Relaxed structures from a DFT study of these cases:
- a Si vacancy with added 4 H near the interface of amorphous SiO2 on amorphous InGaZnO4
- a Si vacancy near the interface of amorphous SiO2 on amorphous InGaZnO4

They can include metastable forms and reference structures, such as a clean host or a free molecule. Learned potentials proposed many of the starting structures, and made any amorphous part.

A periodic cell (Ga20H4In20O150Si34Zn20, charge +2), relaxed in r2SCAN:
248
Lattice="11 0 0 0 11 0 0 0 26.3236" pbc="T T T"
Si 9.335 10.094 0.099
O 4.751 10.277 0.113
O 7.642 9.969 0.172
O 6.742 1.894 0.437
O 9.771 0.555 0.504
O 1.571 7.469 0.519
Zn 8.852 2.159 0.634
O 4.662 3.748 0.592
Zn 0.466 5.786 0.58
Ga 6.302 0.154 0.731
O 2.177 2.503 0.744
O 2.087 10.405 0.827
In 5.423 5.802 0.912
O 9.557 6.019 1.002
O 6.639 7.492 1.17
O 10.025 9.034 1.152
In 8.639 7.583 1.879
Ga 0.95 8.746 1.866
Zn 3.039 3.878 1.971
In 1.915 1.008 2.2
O 9.082 3.237 2.217
O 1.099 4.743 2.201
O 6.09 10.803 2.504
O 4.341 5.424 2.685
Zn 4.654 9.389 2.66
O 2.76 8.464 2.82
Ga 10.732 3.628 2.876
O 0.013 7.5 3.078
O 6.046 2.866 3.187
O 0.758 10.249 3.164
O 3.539 10.945 3.325
O 0.499 2.038 3.361
Zn 7.894 2.503 3.505
O 3.188 2.553 3.459
Zn 3.717 7.008 3.733
O 8.2 8.56 3.674
Ga 5.594 4.538 3.785
Zn 7.449 10.305 3.845
O 7.054 5.656 3.936
Zn 0.857 5.932 3.87
In 5.058 1.23 4
Ga 2.294 9.829 4.129
O 8.592 0.84 4.258
O 5.176 8.255 4.258
O 10.409 4.55 4.517
In 10.684 0.617 4.662
In 10.014 8.201 4.768
O 2.457 6.167 4.948
Zn 6.882 7.437 4.863
Ga 2.589 2.225 5.178
O 6.223 10.924 5.279
O 1.775 0.584 5.43
In 8.444 4.952 5.377
O 4.811 4.594 5.454
O 7.343 3.159 5.601
O 2.685 9.042 5.708
O 10.496 9.88 5.793
O 4.29 1.898 5.944
O 8.658 6.971 5.866
Zn 5.082 9.361 5.946
O 0.249 7.054 6.109
O 10.145 1.873 6.328
O 1.906 3.579 6.289
Zn 10.908 3.679 6.316
Ga 3.198 4.983 6.271
In 7.941 1.216 6.362
Ga 1.972 7.53 6.478
Ga 5.677 3.502 6.73
O 6.251 7.978 6.911
O 9.481 4.782 7.309
In 2.059 10.509 7.257
O 3.197 6.45 7.411
Ga 10.018 6.661 7.47
O 6.189 1.839 7.626
O 4.295 10.156 7.566
O 8.107 10.549 7.631
Ga 4.565 0.975 7.687
O 6.578 4.919 7.685
Zn 10.001 9.87 7.66
O 4.042 3.946 7.914
Ga 7.516 8.808 7.967
Zn 5.385 6.589 8.061
O 1.632 8.639 8.182
O 2.807 1.274 8.291
Zn 10.427 1.69 8.322
O 9.242 8.14 8.311
O 0.348 0.002 8.466
O 8.565 2.225 8.468
Ga 2.462 3.07 8.476
Ga 7.984 4.039 8.597
O 0.408 6.165 8.723
O 0.618 3.257 8.771
Ga 6.942 1.387 9.393
In 2.289 6.984 9.383
O 4.401 7.612 9.466
Ga 10.776 4.702 9.604
O 5.13 0.673 9.697
O 6.875 9.002 9.699
In 4.8 9.592 9.756
O 6.723 3.226 9.924
Zn 4.973 4.159 9.861
O 8.945 4.939 9.931
Zn 0.946 9.644 9.931
O 3.239 3.091 10.27
O 3.379 5.651 10.615
O 6.173 5.872 10.567
O 2.838 10.126 10.7
O 10.341 10.293 10.821
O 7.757 0.629 10.912
In 3.17 1.138 10.892
In 8.431 9.462 10.993
O 1.341 8.033 11.079
Ga 7.891 5.832 11.232
O 0.513 4.989 11.283
Ga 4.742 6.76 11.289
O 9.802 2.517 11.381
Zn 2.351 4.288 11.501
O 8.878 7.311 11.71
Ga 10.597 0.881 11.756
In 7.772 2.658 11.79
O 1.286 1.611 11.909
O 4.727 8.54 11.988
O 5.726 2.517 12.291
In 0.089 6.928 12.326
Zn 10.62 3.821 12.566
O 7.674 4.623 12.63
In 2.656 8.953 12.693
O 3.61 1.104 12.997
O 7.63 9.431 12.974
O 4.516 5.73 13.094
O 9.887 0.082 13.332
O 2.397 4.181 13.438
O 2.153 6.891 13.41
Si 5.103 1.558 13.476
Ga 5.696 9.213 13.491
O 5.939 0.149 13.597
O 10.338 5.448 13.603
O 10.32 8.423 13.63
Zn 7.904 0.229 13.671
In 5.914 4.288 13.732
O 1.307 10.177 13.706
Zn 8.404 7.814 13.831
In 1.911 2.038 13.938
Si 3.056 5.626 13.904
O 8.194 2.102 14.001
O 10.838 2.678 14.102
O 6.446 7.605 14.148
Si 10.773 9.907 14.095
O 4.029 9.265 14.472
O 5.071 2.598 14.691
Si 9.457 2.555 14.946
Si 9.827 5.495 15.146
H 6.352 7.449 15.124
O 8.795 6.698 15.32
O 9.073 4.059 15.482
O 3.432 5.591 15.487
O 10.299 10.059 15.646
O 6.574 4.791 15.709
H 7.503 4.461 15.801
O 2.122 2.108 15.914
Si 3.984 9.738 16.047
O 0.115 5.545 16.112
O 9.691 1.574 16.2
H 5.984 4.255 16.284
O 5.332 10.609 16.25
O 2.682 10.593 16.435
O 7.852 10.793 16.433
Si 9.458 0.026 16.629
O 6.426 7.504 16.751
H 7.263 7.051 16.902
Si 3.559 5.095 17.031
Si 2.405 1.069 17.089
O 4.508 3.778 17.072
O 4.095 8.498 17.067
Si 6.471 0.185 17.224
O 6.264 1.789 17.379
Si 0.579 5.416 17.642
O 2.098 4.834 17.663
Si 5.168 7.543 17.799
O 4.409 6.132 17.939
O 3.706 1.465 17.997
Si 4.929 2.504 17.986
O 1.17 1.013 18.119
O 9.883 10.755 18.149
O 0.571 6.913 18.26
O 10.569 4.475 18.491
O 6.428 10.546 18.706
Si 10.88 0.704 19.02
O 5.754 8.072 19.221
O 10.007 2.032 19.33
O 5.331 3.047 19.452
O 2.59 8.019 19.596
Si 1.129 7.323 19.712
Si 10.321 3.538 19.793
Si 5.842 9.583 19.865
O 4.304 9.91 20.267
O 3.115 4.012 20.438
O 0.142 8.368 20.45
O 0.327 10.994 20.384
O 1.279 5.981 20.588
O 0.655 3.457 20.691
Si 4.689 3.832 20.703
O 9.114 4.117 20.729
Si 3.316 8.77 20.844
O 5.284 5.332 20.869
Si 1.755 4.537 21.11
O 6.682 9.736 21.227
Si 0.6 9.691 21.285
O 4.076 7.635 21.728
O 2.163 9.519 21.689
O 4.936 2.996 22.059
Si 5.032 6.38 22.078
Si 8.818 3.947 22.313
O 6.496 6.931 22.438
O 7.524 3.023 22.552
O 1.921 4.672 22.704
O 10.803 9.826 22.659
O 6.053 0.808 22.845
Si 6.725 10.338 22.756
O 8.913 8.021 22.873
Si 6.095 2.402 23.01
O 10.154 3.389 23.029
O 8.547 5.385 23.084
O 8.305 10.582 23.063
O 4.378 5.541 23.331
Si 7.863 6.869 23.253
Si 9.431 9.481 23.391
O 6.064 9.351 23.832
Si 2.929 5.034 23.899
O 5.771 2.837 24.543
Si 10.583 3.407 24.596
O 2.366 6.326 24.72
O 0.754 2.324 24.84
O 2.986 3.68 24.807
O 7.584 6.927 24.863
O 9.726 9.489 24.974
O 2.846 9.071 25.084
O 3.008 0.903 25.161
O 10.917 4.903 25.186
Si 2.264 2.353 25.445
O 9.151 3.144 25.357
In 8.723 5.252 25.63
In 6.186 8.452 25.636
Si 2.765 7.554 25.7
Si 3.155 10.451 25.916
Si 5.959 3.199 26.105
O 4.321 7.263 26.174
O 6.89 4.541 26.311

A periodic cell (Ga20H4In20O150Si34Zn20), relaxed in r2SCAN:
248
Lattice="11 0 0 0 11 0 0 0 26.3236" pbc="T T T"
O 6.885 4.55 0.018
Si 9.326 10.085 0.099
O 4.766 10.301 0.053
O 7.633 9.974 0.167
O 9.769 0.558 0.432
O 6.728 1.898 0.421
O 1.554 7.487 0.523
Zn 8.849 2.154 0.63
O 4.645 3.761 0.581
Zn 0.456 5.793 0.598
Ga 6.293 0.159 0.735
O 2.174 2.516 0.737
O 2.117 10.442 0.818
In 5.412 5.809 0.941
O 9.55 6.038 1
O 6.648 7.485 1.163
O 10.007 9.046 1.172
In 8.64 7.584 1.913
Ga 0.929 8.73 1.91
Zn 3.009 3.891 1.989
In 1.911 1.015 2.207
O 9.053 3.247 2.199
O 1.073 4.746 2.204
O 6.07 10.784 2.497
O 4.317 5.415 2.69
Zn 4.636 9.381 2.716
O 2.725 8.465 2.837
Ga 10.7 3.626 2.876
O 10.967 7.489 3.091
O 0.747 10.255 3.144
O 6.012 2.852 3.171
O 0.457 2.025 3.327
O 3.526 10.938 3.334
O 3.151 2.547 3.45
Zn 7.871 2.502 3.496
O 8.171 8.554 3.688
Ga 5.572 4.521 3.797
Zn 3.676 7.001 3.756
O 7.033 5.641 3.923
Zn 0.812 5.923 3.915
Zn 7.419 10.297 3.875
In 5.05 1.214 4.018
O 8.567 0.836 4.241
Ga 2.26 9.851 4.158
O 5.148 8.225 4.268
O 10.377 4.544 4.512
In 10.655 0.623 4.665
In 9.972 8.192 4.799
O 2.432 6.144 4.942
Zn 6.843 7.411 4.892
Ga 2.576 2.221 5.181
O 6.175 10.892 5.287
O 1.765 0.572 5.4
In 8.415 4.952 5.394
O 4.785 4.592 5.459
O 7.305 3.161 5.579
O 2.664 9.018 5.712
O 10.574 9.857 5.776
O 4.275 1.896 5.927
O 8.61 6.972 5.872
Zn 5.042 9.319 5.978
O 0.206 7.014 6.107
O 10.121 1.882 6.307
O 1.888 3.571 6.284
Zn 10.891 3.674 6.34
Ga 3.177 4.996 6.292
In 7.939 1.248 6.364
Ga 1.907 7.538 6.525
Ga 5.653 3.518 6.748
O 6.225 7.942 6.944
O 9.467 4.781 7.295
In 2.023 10.501 7.257
O 3.031 6.4 7.452
Ga 10.012 6.639 7.51
O 8.175 10.517 7.492
O 6.162 1.837 7.618
O 4.26 10.152 7.577
Ga 4.536 0.971 7.676
O 6.616 4.924 7.66
Zn 10.049 9.847 7.657
O 4.029 3.92 7.906
Ga 7.526 8.837 7.885
O 2.774 1.277 8.226
O 1.587 8.63 8.182
Zn 10.386 1.678 8.332
O 9.227 8.137 8.301
Ga 2.416 3.055 8.445
Zn 5.675 6.612 8.38
O 0.344 0.018 8.451
O 8.515 2.224 8.462
Ga 7.979 4.033 8.603
O 0.576 3.269 8.735
O 0.369 6.172 8.779
Ga 6.867 1.445 9.419
In 2.292 6.965 9.409
O 4.359 7.631 9.499
O 6.849 9.07 9.598
O 5.07 0.707 9.688
Ga 10.782 4.685 9.656
In 4.774 9.609 9.752
O 6.644 3.292 9.913
Zn 4.861 4.112 9.858
O 8.946 4.935 9.92
Zn 0.948 9.647 9.964
O 3.142 3.057 10.244
O 6.263 6.088 10.441
O 3.477 5.568 10.589
O 2.849 10.122 10.727
O 10.313 10.313 10.796
O 7.708 0.683 10.889
In 3.131 1.133 10.922
In 8.397 9.528 10.898
O 1.388 8.013 11.094
Ga 7.923 5.861 11.222
O 0.546 4.989 11.311
Ga 4.764 6.735 11.338
O 9.772 2.554 11.364
Zn 2.374 4.275 11.543
Ga 10.547 0.907 11.723
O 8.937 7.313 11.707
In 7.74 2.697 11.781
O 1.249 1.601 11.905
O 4.745 8.51 12.05
O 5.694 2.566 12.327
In 0.116 6.927 12.335
Zn 10.602 3.829 12.588
O 7.623 4.656 12.579
In 2.67 8.945 12.734
O 7.563 9.434 12.788
O 3.59 1.143 13.005
O 4.555 5.74 13.098
O 9.913 0.102 13.327
O 2.17 6.878 13.406
Zn 7.905 0.232 13.516
Si 5.087 1.571 13.493
O 2.441 4.166 13.468
Ga 5.716 9.293 13.501
O 5.927 0.177 13.556
O 10.269 5.495 13.623
O 10.399 8.45 13.633
Zn 8.47 7.915 13.713
O 1.356 10.242 13.738
In 1.851 1.96 13.946
In 5.976 4.198 13.894
Si 3.093 5.626 13.91
O 8.186 2.114 13.962
O 10.833 2.695 14.141
Si 10.812 9.943 14.084
O 4.02 9.303 14.492
O 6.607 8.056 14.593
O 5.106 2.52 14.773
Si 9.419 2.563 14.941
H 6.212 6.336 14.901
Si 9.839 5.42 15.17
O 6.319 5.495 15.379
O 8.92 6.766 15.405
O 9.032 4.056 15.483
O 3.362 5.644 15.512
H 6.539 8.087 15.561
O 10.326 10.078 15.64
O 2.139 1.899 15.912
O 0.138 5.489 16.111
Si 4.088 9.697 16.078
O 9.647 1.579 16.2
H 8.331 6.857 16.175
O 5.356 10.695 16.222
O 7.875 10.736 16.504
Si 9.472 0.028 16.624
H 6.598 6.195 16.597
O 2.77 10.424 16.653
O 4.495 3.787 17.046
Si 3.579 5.099 17.027
O 4.483 8.429 16.984
Si 2.488 0.966 17.146
Si 6.492 0.211 17.232
O 6.744 6.999 17.23
O 6.346 1.812 17.402
Si 0.613 5.397 17.638
O 2.113 4.801 17.675
Si 4.987 2.547 17.932
Si 5.327 7.408 17.915
O 3.798 1.456 17.987
O 4.336 6.138 18.019
O 9.952 10.76 18.134
O 1.276 0.979 18.22
O 0.603 6.913 18.228
O 10.578 4.499 18.506
O 6.394 10.543 18.706
Si 10.926 0.698 19.029
O 10.057 2.035 19.316
O 5.746 8.078 19.34
O 5.359 3.084 19.423
O 2.594 8.086 19.564
Si 1.157 7.34 19.674
Si 10.331 3.544 19.787
Si 5.834 9.612 19.893
O 4.304 9.95 20.323
O 0.148 8.353 20.435
O 0.282 10.988 20.425
O 3.12 3.971 20.458
O 1.351 6.002 20.551
O 0.649 3.491 20.708
Si 4.704 3.829 20.677
O 9.107 4.096 20.719
Si 3.31 8.793 20.843
O 5.262 5.343 20.863
Si 1.774 4.553 21.101
O 6.695 9.798 21.242
Si 0.584 9.672 21.291
O 4.039 7.635 21.726
O 2.147 9.518 21.697
O 4.97 2.995 22.036
Si 5.01 6.39 22.068
Si 8.82 3.946 22.304
O 6.474 6.944 22.422
O 7.546 3 22.558
O 1.915 4.719 22.697
O 10.797 9.778 22.675
Si 6.732 10.351 22.783
O 6.055 0.816 22.912
O 8.886 8.015 22.861
Si 6.105 2.416 23.02
O 10.16 3.413 23.029
O 8.523 5.387 23.052
O 8.315 10.585 23.097
Si 7.835 6.863 23.241
O 4.373 5.554 23.332
Si 9.421 9.458 23.407
O 6.074 9.334 23.829
Si 2.921 5.059 23.9
O 5.774 2.892 24.537
Si 10.574 3.431 24.6
O 2.366 6.349 24.727
O 0.745 2.345 24.839
O 2.973 3.698 24.794
O 7.558 6.911 24.849
O 9.711 9.429 24.988
O 3.003 0.926 25.133
O 2.84 9.087 25.083
O 10.911 4.924 25.188
Si 2.256 2.371 25.442
O 9.14 3.164 25.352
In 8.708 5.262 25.647
In 6.179 8.458 25.648
Si 2.755 7.576 25.715
Si 3.163 10.478 25.901
Si 5.951 3.215 26.111
O 4.308 7.28 26.197

A periodic cell (Ga20H4In20O150Si34Zn20), relaxed in r2SCAN:
248
Lattice="11 0 0 0 11 0 0 0 26.3236" pbc="T T T"
Si 9.319 10.08 0.101
O 4.757 10.297 0.066
O 7.625 9.966 0.164
O 9.761 0.552 0.44
O 6.73 1.892 0.428
O 1.547 7.48 0.521
Zn 8.849 2.153 0.634
O 4.643 3.746 0.587
Zn 0.446 5.787 0.601
Ga 6.29 0.153 0.738
O 2.162 2.509 0.74
O 2.105 10.434 0.818
In 5.404 5.799 0.933
O 9.54 6.032 0.996
O 6.634 7.479 1.163
O 9.999 9.038 1.172
In 8.629 7.578 1.909
Ga 0.93 8.724 1.908
Zn 3.005 3.885 1.991
In 1.91 1.007 2.209
O 9.055 3.244 2.203
O 1.072 4.741 2.204
O 6.075 10.779 2.5
O 4.32 5.408 2.689
Zn 4.64 9.375 2.715
O 2.728 8.459 2.834
Ga 10.703 3.62 2.88
O 10.969 7.479 3.083
O 0.747 10.246 3.147
O 6.018 2.848 3.173
O 0.458 2.018 3.329
O 3.529 10.932 3.329
O 3.155 2.539 3.448
Zn 7.875 2.492 3.497
O 8.172 8.55 3.687
Ga 5.579 4.518 3.794
Zn 3.682 6.997 3.752
O 7.041 5.637 3.922
Zn 0.814 5.919 3.922
Zn 7.421 10.293 3.883
In 5.053 1.208 4.014
O 8.571 0.83 4.247
Ga 2.264 9.844 4.156
O 5.154 8.219 4.266
O 10.384 4.533 4.518
In 10.659 0.619 4.671
In 9.979 8.194 4.787
O 2.441 6.14 4.938
Zn 6.849 7.406 4.893
Ga 2.583 2.217 5.181
O 6.173 10.889 5.288
O 1.774 0.568 5.399
In 8.424 4.941 5.389
O 4.795 4.593 5.457
O 7.309 3.156 5.583
O 2.678 9.015 5.711
O 10.588 9.849 5.775
O 4.285 1.898 5.925
O 8.626 6.961 5.864
Zn 5.044 9.315 5.976
O 0.218 7.014 6.088
O 10.127 1.872 6.316
O 1.897 3.569 6.275
Ga 3.184 4.992 6.287
In 7.946 1.247 6.374
Zn 10.899 3.661 6.353
Ga 1.916 7.535 6.522
Ga 5.658 3.513 6.745
O 6.238 7.941 6.936
O 9.47 4.777 7.299
In 2.027 10.497 7.257
O 3.044 6.397 7.448
Ga 10.013 6.641 7.485
O 8.185 10.509 7.48
O 6.165 1.837 7.629
O 4.27 10.149 7.58
Ga 4.542 0.968 7.673
O 6.619 4.918 7.665
Zn 10.056 9.838 7.653
O 4.035 3.919 7.904
Ga 7.531 8.836 7.891
O 2.779 1.273 8.214
O 1.599 8.625 8.178
O 9.231 8.13 8.292
Zn 10.386 1.665 8.351
Ga 2.426 3.048 8.443
Zn 5.676 6.607 8.357
O 0.347 0.006 8.456
O 8.518 2.219 8.465
Ga 7.986 4.028 8.606
O 0.584 3.263 8.71
O 0.381 6.177 8.746
Ga 6.863 1.454 9.435
In 2.304 6.96 9.405
O 4.374 7.633 9.481
Ga 10.797 4.69 9.617
O 6.857 9.079 9.601
O 5.066 0.712 9.698
Zn 4.878 4.116 9.849
In 4.778 9.613 9.756
O 6.659 3.299 9.928
O 8.965 4.905 9.932
Zn 0.953 9.64 9.963
O 3.158 3.055 10.239
O 6.288 6.096 10.437
O 3.518 5.577 10.595
O 2.845 10.125 10.724
O 10.329 10.295 10.82
O 7.7 0.682 10.894
In 3.156 1.133 10.939
In 8.397 9.549 10.912
O 1.396 7.995 11.086
Ga 7.944 5.857 11.214
O 0.59 4.98 11.255
Ga 4.795 6.768 11.314
O 9.798 2.494 11.364
Zn 2.407 4.288 11.529
O 8.962 7.304 11.683
Ga 10.59 0.864 11.784
In 7.777 2.693 11.807
O 1.286 1.586 11.928
O 4.738 8.534 12.023
O 5.739 2.568 12.34
In 0.11 6.91 12.317
Zn 10.707 3.755 12.524
O 7.639 4.675 12.599
In 2.669 8.934 12.724
O 7.559 9.441 12.798
O 3.633 1.157 13.025
O 4.583 5.757 13.121
O 9.911 0.034 13.358
O 2.194 6.876 13.406
Si 5.13 1.599 13.521
O 2.475 4.173 13.454
Ga 5.713 9.275 13.51
O 5.94 0.187 13.643
Zn 7.912 0.211 13.556
O 10.444 5.382 13.591
Zn 8.409 7.852 13.696
O 10.367 8.363 13.679
O 1.33 10.161 13.748
In 5.962 4.301 13.865
Si 3.11 5.632 13.914
In 1.932 2.006 13.967
O 8.235 2.093 13.965
O 10.891 2.591 14.081
Si 10.793 9.859 14.116
O 6.512 7.875 14.416
O 4.008 9.318 14.485
O 5.113 2.6 14.767
Si 9.506 2.484 14.917
Si 9.889 5.381 15.097
O 8.705 6.503 15.192
H 7.831 5.995 15.38
H 6.389 7.772 15.383
O 9.203 3.97 15.503
O 3.419 5.619 15.511
O 6.657 5.109 15.644
O 10.295 9.986 15.672
O 2.149 2.133 15.948
O 0.079 5.685 16.125
Si 3.981 9.758 16.058
O 9.711 1.502 16.178
H 6.989 4.367 16.165
O 5.335 10.617 16.293
O 2.686 10.619 16.477
O 7.859 10.75 16.539
H 6.43 6.327 16.593
Si 9.469 10.973 16.642
Si 3.507 5.091 17.047
O 6.389 7.236 16.999
Si 2.443 1.101 17.121
O 4.468 3.811 17.117
O 4.075 8.519 17.079
Si 6.47 0.202 17.261
O 6.297 1.813 17.392
O 2.021 4.793 17.629
Si 0.549 5.464 17.64
Si 5.06 7.519 17.879
O 3.756 1.475 18.019
Si 4.958 2.548 17.973
O 4.196 6.167 18.048
O 1.222 1.06 18.178
O 9.947 10.749 18.162
O 0.61 6.953 18.282
O 10.513 4.548 18.493
O 6.378 10.595 18.762
Si 10.908 0.731 19.025
O 10.022 2.059 19.312
O 5.612 8.135 19.287
O 5.364 3.077 19.457
O 2.587 8.132 19.63
Si 1.158 7.372 19.727
Si 10.295 3.575 19.77
Si 5.789 9.635 19.91
O 0.322 0.027 20.41
O 3.101 3.967 20.438
O 4.283 10.008 20.399
O 0.141 8.385 20.48
O 1.362 6.03 20.594
O 0.623 3.527 20.678
Si 4.683 3.841 20.692
O 9.078 4.112 20.722
O 5.219 5.365 20.869
Si 3.297 8.838 20.912
Si 1.764 4.56 21.099
Si 0.575 9.72 21.309
O 6.679 9.75 21.252
O 4.037 7.669 21.775
O 2.125 9.552 21.762
O 4.943 3.02 22.057
Si 4.995 6.406 22.087
Si 8.803 3.946 22.308
O 6.472 6.938 22.424
O 7.524 3.003 22.561
O 1.92 4.685 22.697
O 10.749 9.854 22.667
Si 6.692 10.339 22.782
O 6.022 0.813 22.867
O 8.883 8.022 22.862
Si 6.085 2.409 23.017
O 10.147 3.406 23.023
O 8.519 5.387 23.064
O 8.266 10.581 23.125
Si 7.834 6.867 23.244
O 4.365 5.56 23.347
Si 9.396 9.473 23.411
O 6.021 9.338 23.836
Si 2.912 5.052 23.904
O 5.761 2.856 24.543
Si 10.567 3.424 24.595
O 2.346 6.347 24.717
O 0.741 2.341 24.832
O 2.968 3.698 24.808
O 7.555 6.92 24.851
O 9.707 9.432 24.988
O 2.997 0.921 25.137
O 2.834 9.082 25.084
O 10.904 4.918 25.184
O 9.135 3.156 25.35
Si 2.249 2.366 25.446
In 8.702 5.258 25.64
In 6.164 8.454 25.65
Si 2.745 7.568 25.709
Si 3.155 10.471 25.905
Si 5.946 3.202 26.112
O 4.297 7.265 26.188
O 6.874 4.544 26.32

A periodic cell (Ga20H4In20O150Si34Zn20), relaxed in r2SCAN:
248
Lattice="11 0 0 0 11 0 0 0 26.3236" pbc="T T T"
O 4.791 10.297 0.028
Si 9.339 10.08 0.095
O 7.647 9.966 0.172
O 9.786 0.55 0.434
O 6.749 1.888 0.435
O 1.569 7.477 0.522
Zn 8.865 2.146 0.637
O 4.663 3.741 0.578
Zn 0.465 5.783 0.6
Ga 6.304 0.149 0.742
O 2.183 2.511 0.738
O 2.147 10.441 0.821
In 5.422 5.794 0.933
O 9.56 6.027 0.995
O 6.662 7.466 1.15
O 10.023 9.03 1.156
In 8.651 7.576 1.907
Ga 0.938 8.714 1.915
Zn 3.007 3.886 1.998
In 1.917 1.008 2.21
O 9.049 3.245 2.201
O 1.072 4.737 2.207
O 6.066 10.768 2.499
O 4.318 5.406 2.681
Zn 4.638 9.372 2.742
O 2.731 8.457 2.844
Ga 10.699 3.617 2.879
O 10.964 7.479 3.087
O 0.75 10.243 3.142
O 6.006 2.842 3.17
O 0.448 2.009 3.315
O 3.528 10.932 3.348
O 3.143 2.539 3.457
Zn 7.866 2.495 3.496
O 8.17 8.549 3.676
Ga 5.568 4.512 3.796
Zn 3.679 6.99 3.761
O 7.028 5.63 3.92
Zn 0.801 5.914 3.927
Zn 7.423 10.292 3.877
In 5.051 1.207 4.03
O 8.564 0.833 4.242
Ga 2.258 9.847 4.166
O 5.15 8.212 4.291
O 10.375 4.527 4.516
In 10.65 0.621 4.668
In 9.966 8.19 4.794
O 2.43 6.132 4.936
Zn 6.851 7.406 4.896
Ga 2.573 2.212 5.192
O 6.182 10.886 5.291
O 1.756 0.565 5.407
In 8.409 4.933 5.39
O 4.779 4.583 5.457
O 7.296 3.147 5.578
O 2.652 9.013 5.718
O 10.535 9.86 5.779
O 4.271 1.889 5.935
O 8.607 6.953 5.853
Zn 5.058 9.318 6
O 0.201 7.005 6.09
O 10.114 1.872 6.314
O 1.882 3.565 6.288
Ga 3.171 4.989 6.291
In 7.934 1.236 6.374
Zn 10.883 3.664 6.357
Ga 1.897 7.533 6.525
Ga 5.645 3.506 6.747
O 6.241 7.959 6.974
O 9.454 4.774 7.297
In 2.018 10.495 7.272
O 3.03 6.399 7.446
Ga 9.997 6.634 7.492
O 8.147 10.53 7.548
O 6.156 1.834 7.624
O 4.25 10.151 7.584
Ga 4.529 0.969 7.697
O 6.602 4.915 7.661
Zn 10.027 9.845 7.666
O 4.022 3.92 7.908
Ga 7.517 8.844 7.967
O 2.761 1.28 8.232
O 1.565 8.622 8.176
Zn 10.378 1.671 8.347
Zn 5.641 6.598 8.338
O 9.223 8.127 8.286
Ga 2.408 3.06 8.45
O 0.33 0.008 8.461
O 8.513 2.225 8.469
Ga 7.963 4.029 8.619
O 0.566 3.269 8.739
O 0.361 6.165 8.754
Ga 6.871 1.432 9.422
In 2.268 6.972 9.403
O 4.353 7.635 9.464
Ga 10.764 4.694 9.647
O 5.059 0.706 9.691
O 6.855 9.062 9.685
In 4.766 9.611 9.778
O 6.647 3.28 9.925
Zn 4.868 4.117 9.855
O 8.93 4.945 9.927
Zn 0.913 9.653 9.979
O 3.144 3.068 10.248
O 6.232 6.052 10.444
O 3.449 5.59 10.581
O 2.811 10.136 10.709
O 10.292 10.318 10.834
O 7.689 0.667 10.897
In 3.11 1.14 10.923
In 8.371 9.538 11.047
O 1.369 8.009 11.1
Ga 7.902 5.877 11.223
O 0.528 5.005 11.296
Ga 4.745 6.772 11.287
O 9.761 2.554 11.393
Zn 2.346 4.29 11.523
O 8.9 7.337 11.702
Ga 10.537 0.907 11.762
In 7.74 2.65 11.813
O 1.237 1.619 11.913
O 4.704 8.557 11.976
O 5.688 2.538 12.299
In 0.067 6.944 12.338
Zn 10.604 3.843 12.593
O 7.607 4.653 12.583
In 2.644 8.953 12.72
O 3.576 1.146 13.008
O 7.606 9.457 12.992
O 4.5 5.714 13.052
O 9.902 0.121 13.37
O 2.158 6.889 13.44
Si 5.077 1.575 13.492
O 2.394 4.172 13.457
Ga 5.723 9.205 13.478
O 5.891 0.168 13.618
O 10.285 5.482 13.62
O 10.38 8.455 13.638
In 5.894 4.292 13.735
O 1.347 10.245 13.735
Zn 7.878 0.228 13.758
Zn 8.409 7.778 13.833
In 1.852 1.983 13.949
Si 3.057 5.617 13.897
O 8.185 2.132 14.023
O 10.841 2.703 14.149
O 6.383 7.552 14.079
Si 10.801 9.938 14.091
O 4.034 9.25 14.484
O 5.065 2.61 14.714
Si 9.448 2.581 14.964
H 6.237 7.375 15.027
Si 9.8 5.535 15.172
O 8.773 6.713 15.425
O 9.067 4.08 15.516
O 3.486 5.578 15.475
O 6.576 4.784 15.713
O 10.353 10.091 15.663
H 7.525 4.49 15.78
O 2.129 2.038 15.93
O 0.14 5.533 16.093
Si 4.009 9.7 16.054
O 9.675 1.599 16.23
H 6.025 4.192 16.265
O 5.334 10.606 16.264
O 7.867 10.791 16.41
O 2.699 10.523 16.497
Si 9.474 0.039 16.618
H 7.376 7.069 16.65
O 6.521 7.533 16.735
Si 3.608 5.098 17.019
Si 2.419 1.013 17.106
O 4.495 3.744 17.089
O 4.168 8.466 17.078
Si 6.49 0.172 17.21
O 6.277 1.774 17.39
Si 0.603 5.424 17.614
O 2.141 4.893 17.667
Si 5.28 7.514 17.764
O 4.512 6.104 17.913
O 3.717 1.427 18.019
Si 4.931 2.475 17.987
O 1.193 0.967 18.157
O 9.87 10.759 18.152
O 0.554 6.916 18.254
O 10.62 4.465 18.485
O 6.473 10.528 18.696
Si 10.877 0.687 19.024
O 5.814 8.044 19.218
O 10.027 2.03 19.335
O 5.337 3.016 19.46
O 2.593 8.014 19.567
Si 1.135 7.317 19.693
Si 10.348 3.537 19.782
Si 5.883 9.557 19.842
O 4.34 9.885 20.235
O 0.287 10.981 20.408
O 3.128 3.996 20.453
O 0.156 8.355 20.454
O 1.3 5.977 20.572
O 0.668 3.455 20.702
Si 4.702 3.808 20.704
O 9.135 4.115 20.715
Si 3.335 8.761 20.805
O 5.3 5.308 20.867
Si 1.768 4.539 21.11
O 6.708 9.73 21.214
Si 0.614 9.677 21.286
O 4.079 7.618 21.696
O 2.19 9.528 21.65
O 4.951 2.976 22.063
Si 5.039 6.371 22.061
Si 8.832 3.945 22.298
O 6.502 6.928 22.414
O 7.541 3.012 22.532
O 1.925 4.697 22.703
O 10.847 9.778 22.683
Si 6.764 10.324 22.743
O 6.089 0.794 22.847
O 8.922 8.006 22.85
Si 6.119 2.39 23.01
O 10.164 3.394 23.025
O 8.35 10.572 23.032
O 8.547 5.382 23.054
Si 7.864 6.862 23.238
O 4.384 5.546 23.321
Si 9.452 9.455 23.388
O 6.122 9.324 23.815
Si 2.933 5.053 23.9
O 5.798 2.832 24.538
Si 10.587 3.421 24.596
O 2.379 6.349 24.715
O 0.764 2.341 24.831
O 2.992 3.697 24.799
O 7.585 6.915 24.843
O 9.713 9.441 24.973
O 3.019 0.924 25.13
O 2.851 9.084 25.081
O 10.924 4.916 25.181
Si 2.272 2.368 25.444
O 9.156 3.151 25.353
In 8.721 5.253 25.642
In 6.196 8.454 25.643
Si 2.768 7.571 25.712
Si 3.183 10.475 25.898
Si 5.967 3.194 26.108
O 4.322 7.271 26.187
O 6.89 4.541 26.308
